According to PET-OMat-S (machine-learned potential), CrFeRh₄Ge₂ (R-3m, no. 166) (remark: without LO-TO splitting) has a maximum zone-center phonon frequency (no LO-TO splitting) of 233 cm^-1.